{"formula": "alpha-UO₃ (101̄0) surface", "sg": "P3̄m1, trigonal", "case": "16.3 Å thick", "xc": "rVV10+U", "surface energy per unit area [J/m²]": 0.9}
{"formula": "Ti₂HfC", "sg": "Cmmm, orthorhombic", "xc": "DFT-r2SCAN", "calculated electronic band gap [eV]": 0.0}